IrAg2CuAl4 [P3m1] / PET-OMat-S (machine-learned potential) / bulk modulus K 115 GPa